Calculations on a surface Si atom (bonded to 3 N, and to F of the adsorbate; 0.2 Å below the adsorbate-free surface's top heavy atom) beside reacted HF (split into F (on Si) and H (on N)) on bare β-Si3N4(0001) (coverage 0.67 per nm²) with r²SCAN+rVV10 (remark: the surface is metastable, as it has a lower form; other products may be lower) yield a shortest Si–N bond length of 1.70 Å, a maximum bond distance r_max(Si–N) of 1.78 Å and a Si–F(ads) bond length of 1.57 Å.